Relaxed structures from a DFT study of Te on Sb's site at the Sb core of the 90° Shockley partial in GaSb (F-43m)

They can include metastable forms and reference structures, such as a clean host or a free molecule. Learned potentials proposed many of the starting structures, and made any amorphous part.

The defect in the dipole's cell (Ga288Sb287Te, charge +1), relaxed in r2SCAN:
576
Lattice="21.2393 -21.3152 0.0118 23.7565 21.3152 -0.032 0 0 17.3492" pbc="T T T"
Sb 22.125 -18.205 0.013
Ga 24.601 -17.307 0.011
Sb 24.491 -14.652 0.007
Sb 16.974 -14.636 0.011
Ga 19.488 -13.749 0.013
Ga 26.958 -13.72 0.001
Sb 11.882 -11.093 0.021
Sb 19.446 -11.087 0.009
Sb 26.921 -11.078 -0.002
Ga 21.957 -10.206 0.005
Sb 29.425 -7.566 -0.006
Sb 21.986 -7.546 0.006
Ga 24.493 -6.656 0.001
Ga 31.916 -6.709 0.016
Ga 9.305 -6.619 0.017
Ga 16.986 -6.646 0
Sb 31.958 -4.056 0.015
Sb 39.229 -4.109 0.01
Sb 9.214 -3.956 0.018
Sb 24.611 -3.995 0.001
Ga 4.152 -3.101 0.017
Ga 19.657 -3.108 -0.001
Ga 27.121 -3.096 -0.008
Sb 20.01 -0.461 0.001
Ga 1.234 0.453 0.037
Sb 22.851 3.104 -0.004
Sb 38.347 3.075 0.002
Sb 15.516 3.23 -0.002
Ga 25.373 4.013 -0.004
Ga 40.858 4.021 -0.01
Ga 17.993 4.051 0
Sb 33.092 6.617 0.024
Sb 18.065 6.684 0.003
Sb 25.496 6.67 -0.002
Ga 35.625 7.528 -0.002
Ga 20.547 7.561 -0.004
Ga 28.016 7.552 0.002
Sb 20.574 10.208 0.001
Sb 28.061 10.215 -0.002
Ga 15.608 11.037 0.023
Ga 23.06 11.105 -0.008
Ga 30.578 11.101 0.012
Sb 23.026 13.761 -0.008
Sb 30.556 13.77 -0.004
Ga 18.055 14.554 -0.013
Ga 25.517 14.656 -0.012
Sb 25.413 17.314 -0.018
Ga 20.424 18.175 -0.015
Sb 3.773 -0.447 0.098
Ga 8.6 0.428 0.077
Ga 33.055 3.927 0.081
Sb 15.582 13.677 0.067
Ga 34.457 -3.277 0.196
Ga 14.949 0.671 0.34
Sb 34.982 -0.7 0.714
Ga 12.659 0.659 1.338
Sb 13.23 -3.861 2.002
Sb 37.607 -0.666 1.952
Sb 11.877 3.15 2.021
Sb 30.626 -11.103 2.143
Ga 13.176 -6.548 2.094
Ga 15.86 -3.047 2.141
Sb 31.096 -0.497 2.122
Sb 23.727 -0.444 2.15
Ga 26.276 0.463 2.093
Ga 42.506 0.477 2.139
Ga 7.033 4.053 2.12
Ga 14.287 4.143 2.131
Ga 9.418 7.585 2.095
Ga 24.127 18.196 2.148
Sb 18.391 -18.188 2.181
Ga 20.884 -17.29 2.182
Sb 20.755 -14.639 2.177
Sb 28.19 -14.624 2.152
Ga 15.659 -13.792 2.181
Ga 23.25 -13.755 2.173
Sb 15.653 -11.105 2.171
Sb 23.203 -11.1 2.17
Ga 33.125 -10.295 2.158
Ga 10.622 -10.16 2.194
Ga 18.179 -10.207 2.18
Ga 25.693 -10.204 2.17
Sb 33.11 -7.668 2.164
Sb 25.715 -7.552 2.168
Sb 10.636 -7.463 2.18
Sb 18.214 -7.535 2.186
Ga 20.743 -6.658 2.177
Ga 28.209 -6.675 2.16
Sb 5.457 -3.967 2.195
Sb 20.866 -3.995 2.182
Sb 28.3 -4.017 2.162
Ga 37.997 -3.281 2.184
Ga 30.793 -3.156 2.189
Ga 23.393 -3.093 2.166
Ga 7.966 -3.021 2.231
Sb 16.413 -0.432 2.243
Ga 18.904 0.445 2.201
Sb 4.597 3.1 2.169
Sb 19.146 3.1 2.171
Sb 26.631 3.109 2.152
Ga 36.926 3.861 2.176
Ga 21.641 4 2.168
Ga 29.198 3.974 2.163
Sb 29.291 6.647 2.162
Sb 36.885 6.571 2.156
Sb 21.76 6.655 2.166
Sb 14.351 6.753 2.167
Ga 31.833 7.513 2.208
Ga 16.845 7.555 2.173
Ga 24.257 7.562 2.166
Sb 16.853 10.188 2.187
Sb 24.303 10.221 2.165
Sb 31.867 10.206 2.179
Ga 19.329 11.08 2.17
Ga 26.807 11.118 2.165
Sb 19.293 13.729 2.174
Sb 26.788 13.78 2.161
Ga 21.766 14.631 2.161
Ga 29.296 14.684 2.167
Sb 21.66 17.286 2.157
Sb 23.768 20.853 2.154
Ga 35.584 -6.829 2.277
Ga 5.084 0.458 2.25
Sb 34.281 3.017 2.293
Sb 35.556 -4.196 2.381
Sb 7.674 -0.359 2.414
Ga 33.532 0.459 2.615
Sb 12.669 -0.382 3.87
Ga 12.082 -2.976 4.226
Sb 41.233 -0.467 4.248
Ga 29.867 0.452 4.244
Ga 38.671 0.463 4.228
Ga 10.673 4.102 4.22
Sb 10.655 6.731 4.248
Sb 22.129 -18.202 4.35
Sb 24.483 -14.656 4.342
Sb 16.973 -14.647 4.343
Ga 19.487 -13.758 4.344
Ga 26.962 -13.769 4.335
Sb 19.45 -11.099 4.341
Sb 26.907 -11.124 4.334
Ga 29.388 -10.256 4.318
Ga 14.395 -10.157 4.33
Ga 21.959 -10.215 4.339
Sb 21.991 -7.557 4.338
Sb 29.379 -7.624 4.328
Sb 14.413 -7.464 4.302
Ga 31.878 -6.854 4.333
Ga 24.492 -6.658 4.335
Sb 31.878 -4.236 4.33
Sb 24.608 -4.001 4.33
Ga 19.622 -3.086 4.347
Ga 27.111 -3.107 4.327
Sb 3.752 -0.457 4.349
Sb 27.381 -0.452 4.303
Ga 1.244 0.461 4.326
Sb 15.435 3.096 4.275
Sb 22.865 3.105 4.333
Sb 38.32 3.102 4.324
Sb 8.206 3.225 4.323
Ga 17.92 3.98 4.333
Ga 25.389 4.009 4.324
Ga 40.846 4.011 4.31
Sb 18.033 6.634 4.339
Sb 25.512 6.672 4.327
Ga 20.521 7.528 4.333
Ga 35.626 7.51 4.337
Ga 13.127 7.594 4.334
Ga 28.033 7.566 4.327
Sb 13.117 10.217 4.339
Sb 20.559 10.181 4.333
Sb 28.086 10.238 4.327
Ga 23.044 11.091 4.334
Ga 30.609 11.149 4.337
Sb 23.012 13.747 4.331
Sb 30.621 13.836 4.328
Ga 18.052 14.589 4.35
Ga 25.502 14.642 4.326
Sb 25.388 17.298 4.319
Ga 20.412 18.197 4.317
Ga 24.607 -17.304 4.35
Sb 11.883 -11.105 4.354
Ga 16.96 -6.608 4.352
Ga 9.39 -6.498 4.358
Sb 39.221 -4.076 4.37
Sb 17.048 -3.936 4.362
Sb 9.415 -3.788 4.359
Ga 4.117 -3.115 4.351
Sb 19.99 -0.44 4.422
Ga 15.154 0.425 4.391
Ga 22.539 0.454 4.358
Sb 30.428 3.067 4.357
Sb 33.088 6.598 4.406
Ga 15.617 11.024 4.365
Sb 15.603 13.652 4.407
Ga 34.284 -3.291 4.544
Ga 33.046 3.904 4.469
Ga 8.788 0.658 4.689
Sb 33.8 -0.695 5.062
Ga 11.071 0.646 5.693
Sb 31.15 -0.669 6.26
Sb 37.661 -0.504 6.445
Ga 42.495 0.461 6.424
Sb 11.818 3.136 6.369
Ga 9.428 7.569 6.438
Sb 18.362 -18.201 6.514
Ga 20.862 -17.305 6.517
Sb 20.742 -14.65 6.517
Sb 28.188 -14.616 6.519
Ga 23.24 -13.767 6.514
Ga 15.706 -13.738 6.51
Sb 15.677 -11.07 6.494
Sb 23.191 -11.112 6.511
Sb 30.63 -11.108 6.484
Ga 33.116 -10.258 6.519
Ga 10.623 -10.167 6.523
Ga 18.2 -10.195 6.508
Ga 25.681 -10.221 6.501
Sb 25.697 -7.572 6.505
Sb 33.107 -7.631 6.528
Sb 10.636 -7.471 6.522
Sb 18.233 -7.534 6.502
Ga 20.757 -6.657 6.505
Ga 28.189 -6.712 6.499
Ga 13.172 -6.553 6.493
Sb 28.251 -4.068 6.502
Sb 5.43 -4.002 6.509
Sb 20.88 -4 6.501
Sb 13.219 -3.862 6.481
Ga 30.738 -3.27 6.476
Ga 37.958 -3.169 6.511
Ga 23.406 -3.1 6.501
Ga 7.925 -3.049 6.506
Sb 23.752 -0.452 6.515
Ga 26.257 0.481 6.493
Sb 4.596 3.113 6.509
Sb 19.123 3.089 6.506
Sb 26.613 3.123 6.503
Ga 14.303 3.998 6.46
Ga 21.632 3.987 6.497
Ga 29.16 4.011 6.496
Ga 37.035 3.995 6.529
Ga 7.043 4.065 6.519
Sb 14.328 6.648 6.482
Sb 21.754 6.647 6.501
Sb 29.276 6.673 6.505
Sb 36.952 6.662 6.502
Ga 16.814 7.518 6.508
Ga 24.255 7.547 6.496
Ga 31.812 7.551 6.54
Sb 16.842 10.16 6.53
Sb 24.299 10.207 6.498
Sb 31.859 10.23 6.514
Ga 19.323 11.052 6.502
Ga 26.803 11.098 6.496
Sb 19.3 13.699 6.5
Sb 26.775 13.76 6.492
Ga 21.763 14.639 6.497
Ga 29.281 14.655 6.491
Sb 21.659 17.299 6.489
Ga 24.13 18.207 6.487
Sb 23.8 20.869 6.464
Ga 35.592 -6.81 6.578
Sb 35.566 -4.177 6.646
Ga 15.813 -3.007 6.554
Sb 7.333 -0.435 6.612
Ga 18.676 0.448 6.581
Ga 4.852 0.452 6.556
Sb 34.516 3.068 6.634
Sb 16.073 -0.348 6.738
Ga 35.232 0.497 6.938
Sb 11.07 -0.414 8.202
Ga 30.131 0.455 8.541
Sb 14.447 -7.515 8.639
Sb 39.211 -4.106 8.648
Ga 11.713 -3.005 8.552
Sb 27.549 -0.456 8.594
Sb 41.382 -0.468 8.627
Ga 38.903 0.443 8.561
Sb 30.466 3.096 8.635
Ga 10.687 4.083 8.556
Sb 10.647 6.709 8.605
Ga 13.131 7.549 8.646
Sb 22.121 -18.206 8.687
Ga 24.598 -17.308 8.685
Sb 24.49 -14.653 8.682
Sb 16.976 -14.633 8.684
Ga 19.488 -13.746 8.687
Ga 26.957 -13.721 8.675
Sb 11.883 -11.095 8.696
Sb 19.447 -11.086 8.684
Sb 26.92 -11.079 8.673
Ga 14.407 -10.192 8.667
Ga 21.957 -10.205 8.68
Ga 29.412 -10.213 8.652
Sb 29.424 -7.567 8.668
Sb 21.986 -7.546 8.681
Ga 24.493 -6.656 8.676
Ga 31.915 -6.708 8.688
Ga 9.305 -6.62 8.691
Ga 16.986 -6.646 8.674
Sb 31.959 -4.056 8.687
Sb 9.214 -3.956 8.692
Sb 17.107 -3.986 8.668
Sb 24.61 -3.995 8.676
Ga 4.151 -3.101 8.692
Ga 19.657 -3.108 8.674
Ga 27.119 -3.097 8.667
Sb 20.011 -0.461 8.676
Ga 1.227 0.452 8.71
Ga 22.523 0.457 8.659
Sb 8.268 3.105 8.657
Sb 22.851 3.104 8.671
Sb 38.351 3.068 8.68
Sb 15.515 3.23 8.672
Ga 33.063 3.92 8.737
Ga 25.373 4.013 8.67
Ga 40.848 4.024 8.663
Ga 17.993 4.051 8.674
Sb 33.094 6.611 8.696
Sb 18.064 6.684 8.678
Sb 25.496 6.669 8.672
Ga 35.626 7.526 8.669
Ga 20.547 7.562 8.671
Ga 28.016 7.552 8.675
Sb 13.123 10.177 8.655
Sb 20.574 10.209 8.675
Sb 28.061 10.214 8.672
Ga 15.607 11.037 8.697
Ga 23.059 11.107 8.666
Ga 30.578 11.102 8.685
Sb 15.583 13.674 8.737
Sb 23.025 13.762 8.664
Sb 30.556 13.77 8.669
Ga 18.052 14.567 8.658
Ga 25.516 14.657 8.662
Sb 25.411 17.315 8.655
Ga 20.405 18.182 8.657
Sb 3.769 -0.447 8.774
Ga 8.598 0.428 8.751
Ga 34.457 -3.267 8.856
Ga 14.948 0.671 9.014
Sb 34.969 -0.685 9.357
Ga 12.659 0.658 10.012
Sb 37.604 -0.666 10.591
Sb 13.23 -3.861 10.677
Sb 11.877 3.15 10.696
Sb 28.19 -14.624 10.826
Ga 23.25 -13.755 10.847
Sb 15.653 -11.105 10.846
Sb 23.203 -11.1 10.845
Sb 30.625 -11.103 10.817
Ga 33.125 -10.295 10.832
Ga 25.693 -10.204 10.845
Sb 33.11 -7.668 10.836
Sb 25.716 -7.552 10.843
Ga 28.209 -6.674 10.835
Ga 13.176 -6.548 10.768
Sb 28.301 -4.017 10.836
Ga 37.995 -3.278 10.826
Ga 23.393 -3.093 10.842
Ga 15.86 -3.047 10.816
Sb 31.096 -0.496 10.795
Sb 23.73 -0.444 10.826
Ga 26.28 0.462 10.769
Ga 42.511 0.479 10.808
Sb 4.597 3.1 10.843
Sb 19.146 3.1 10.846
Sb 26.631 3.109 10.826
Ga 36.928 3.861 10.836
Ga 21.641 4 10.843
Ga 29.198 3.974 10.832
Ga 7.033 4.053 10.794
Ga 14.287 4.143 10.806
Sb 29.291 6.647 10.835
Sb 36.886 6.57 10.832
Sb 21.76 6.655 10.84
Sb 14.351 6.753 10.841
Ga 9.418 7.585 10.769
Ga 16.845 7.555 10.848
Ga 24.257 7.562 10.84
Sb 24.303 10.221 10.839
Ga 19.329 11.081 10.844
Ga 26.807 11.118 10.838
Sb 19.293 13.73 10.84
Sb 26.788 13.78 10.834
Ga 21.767 14.631 10.834
Ga 29.296 14.684 10.841
Sb 21.66 17.285 10.818
Ga 24.127 18.196 10.822
Sb 23.771 20.853 10.837
Sb 18.39 -18.187 10.852
Ga 20.884 -17.289 10.857
Sb 20.755 -14.639 10.851
Ga 15.659 -13.791 10.853
Ga 10.622 -10.16 10.867
Ga 18.179 -10.207 10.855
Sb 10.636 -7.463 10.854
Sb 18.214 -7.534 10.861
Ga 35.585 -6.83 10.944
Ga 20.743 -6.658 10.852
Sb 5.457 -3.967 10.869
Sb 20.867 -3.995 10.858
Ga 30.794 -3.155 10.858
Ga 7.966 -3.021 10.905
Sb 16.413 -0.432 10.917
Ga 18.904 0.445 10.876
Ga 5.084 0.458 10.924
Ga 31.834 7.513 10.876
Sb 16.854 10.188 10.861
Sb 31.867 10.206 10.852
Sb 35.559 -4.198 11.038
Sb 34.281 3.02 10.96
Sb 7.674 -0.359 11.089
Ga 33.538 0.461 11.263
Sb 12.669 -0.382 12.544
Ga 38.697 0.475 12.823
Ga 12.082 -2.976 12.9
Sb 41.247 -0.472 12.931
Ga 29.875 0.452 12.92
Sb 15.435 3.096 12.95
Ga 10.674 4.103 12.894
Sb 10.656 6.732 12.923
Sb 22.133 -18.201 13.023
Ga 24.61 -17.302 13.025
Sb 24.485 -14.655 13.017
Sb 16.971 -14.649 13.016
Ga 19.487 -13.761 13.017
Ga 26.963 -13.767 13.01
Sb 11.882 -11.104 13.029
Sb 19.449 -11.1 13.016
Sb 26.909 -11.122 13.009
Ga 29.39 -10.254 12.992
Ga 14.396 -10.157 13.004
Ga 21.959 -10.216 13.013
Sb 21.991 -7.557 13.013
Sb 29.381 -7.621 13.003
Sb 14.413 -7.464 12.977
Ga 31.881 -6.852 13.005
Ga 24.493 -6.657 13.009
Ga 16.96 -6.608 13.027
Ga 9.39 -6.497 13.032
Sb 31.879 -4.233 13.002
Sb 39.238 -4.076 13.006
Sb 24.61 -4.001 13.005
Sb 17.048 -3.936 13.037
Sb 9.415 -3.788 13.033
Ga 4.119 -3.115 13.025
Ga 19.622 -3.086 13.022
Ga 27.113 -3.106 13.001
Sb 3.757 -0.457 13.026
Sb 27.387 -0.452 12.98
Ga 1.252 0.463 13.002
Ga 22.539 0.454 13.033
Sb 22.866 3.105 13.007
Sb 30.425 3.069 13.03
Sb 38.315 3.106 13.002
Sb 8.206 3.226 12.997
Ga 17.92 3.98 13.008
Ga 25.389 4.009 12.997
Ga 40.851 4.008 12.983
Sb 18.034 6.634 13.014
Sb 25.512 6.673 13.001
Ga 20.521 7.528 13.007
Ga 35.625 7.513 13.007
Ga 13.128 7.594 13.008
Ga 28.033 7.566 12.999
Sb 13.118 10.218 13.013
Sb 20.56 10.181 13.007
Sb 28.086 10.238 13.001
Ga 15.619 11.023 13.039
Ga 23.045 11.089 13.008
Ga 30.609 11.148 13.011
Sb 23.014 13.746 13.003
Sb 30.621 13.836 13.002
Ga 18.055 14.579 13.021
Ga 25.504 14.641 13
Sb 25.39 17.297 12.992
Ga 20.433 18.191 12.989
Sb 19.99 -0.44 13.096
Ga 15.154 0.425 13.065
Ga 33.036 3.913 13.124
Sb 33.086 6.604 13.079
Sb 15.602 13.654 13.077
Ga 34.292 -3.299 13.197
Ga 8.79 0.659 13.363
Sb 33.81 -0.701 13.707
Ga 11.072 0.647 14.367
Sb 31.167 -0.66 14.94
Sb 11.818 3.136 15.043
Te 37.644 -0.513 15.12
Ga 42.509 0.472 15.096
Ga 14.303 3.998 15.135
Ga 9.431 7.572 15.112
Sb 23.808 20.869 15.139
Sb 18.37 -18.196 15.188
Ga 20.871 -17.301 15.191
Sb 20.744 -14.648 15.191
Sb 28.191 -14.614 15.194
Ga 23.242 -13.765 15.188
Ga 15.709 -13.74 15.185
Sb 15.676 -11.071 15.169
Sb 23.193 -11.11 15.186
Sb 30.633 -11.105 15.159
Ga 33.119 -10.256 15.194
Ga 10.623 -10.165 15.197
Ga 18.199 -10.197 15.182
Ga 25.683 -10.219 15.175
Sb 25.7 -7.569 15.179
Sb 33.109 -7.626 15.203
Sb 10.635 -7.47 15.197
Sb 18.232 -7.535 15.177
Ga 20.757 -6.658 15.18
Ga 28.193 -6.708 15.173
Ga 13.171 -6.553 15.167
Sb 28.257 -4.063 15.176
Sb 5.431 -4.002 15.184
Sb 20.88 -4.001 15.175
Sb 13.219 -3.862 15.156
Ga 30.747 -3.263 15.15
Ga 37.987 -3.297 15.185
Ga 23.406 -3.1 15.176
Ga 7.926 -3.049 15.181
Ga 15.813 -3.007 15.229
Sb 23.752 -0.452 15.189
Ga 4.857 0.454 15.231
Ga 26.257 0.481 15.167
Sb 4.598 3.115 15.184
Sb 19.123 3.089 15.18
Sb 26.612 3.124 15.177
Ga 21.632 3.986 15.172
Ga 29.159 4.013 15.17
Ga 37.032 4.002 15.203
Ga 7.046 4.067 15.194
Sb 14.329 6.648 15.156
Sb 21.754 6.647 15.175
Sb 29.275 6.675 15.179
Sb 36.95 6.667 15.177
Ga 16.814 7.518 15.183
Ga 24.256 7.546 15.171
Ga 31.81 7.552 15.215
Sb 16.842 10.161 15.205
Sb 24.3 10.206 15.173
Sb 31.858 10.231 15.189
Ga 19.324 11.05 15.176
Ga 26.804 11.097 15.171
Sb 19.302 13.699 15.175
Sb 26.776 13.759 15.167
Ga 21.768 14.632 15.171
Ga 29.282 14.655 15.165
Sb 21.667 17.292 15.164
Ga 24.137 18.206 15.162
Ga 35.599 -6.812 15.252
Sb 35.55 -4.17 15.321
Sb 7.336 -0.435 15.287
Ga 18.675 0.449 15.256
Sb 34.505 3.1 15.308
Sb 16.073 -0.348 15.412
Ga 35.111 0.514 15.661
Sb 11.071 -0.414 16.876
Ga 11.714 -3.005 17.226
Ga 30.129 0.458 17.223
Ga 10.687 4.083 17.231
Ga 14.407 -10.192 17.343
Ga 29.413 -10.212 17.327
Sb 14.447 -7.515 17.313
Sb 17.107 -3.986 17.343
Sb 27.548 -0.455 17.268
Sb 41.39 -0.474 17.287
Ga 22.522 0.457 17.332
Ga 38.917 0.457 17.307
Sb 8.269 3.106 17.332
Sb 30.463 3.099 17.311
Sb 10.648 6.71 17.28
Ga 13.132 7.549 17.321
Sb 13.124 10.178 17.33
